Calculated properties

the reaction SiClCH3* → SiCH3* + Cl* on Co(0001) by rev-vdW-DF2 (remark: this method missed its lab check) -> ETS − EIS, with the adsorbed reactant as initial state 0.05 eV
Cl at the Σ5 symmetric tilt GB in bcc Mo with boundary plane (210) and tilt axis [001], substituting for Mo, 1.13 solute atoms per nm² by PBEsol + Landauer transport (remark: the same calculation in r2SCAN missed its lab check on pure metals' clean boundaries; may not be converged) -> additional specific resistance due to the solute -0.047 fΩ m², specific resistance 0.861 fΩ m², average probability of electron reflection 51.9 %, Landauer conductance divided by cross-sectional area 0.6026 ×10¹⁵ S/m²